## YLaGe₂O₇ (space group C2)
MACE-MPA-0 (machine-learned potential) results
formation energy: -2.76 eV/atom

## W3MoB8 (space group P3m1), O substituting for B (site 6 of 8), 12.5% O
revTPSS results
DOS within ~0.4 eV of E_F: 0.309 states/eV per atom

## CaH₄CdO₄ (space group P2/m), freestanding sheet, 1 layer
HSE06@PBE results
conduction band minimum below the vacuum level: 1.46 eV

## Zr₄CN₃ (space group Cmmm)
GGA-PBE results
DOS within ~0.4 eV of E_F: 0.290 states/eV per atom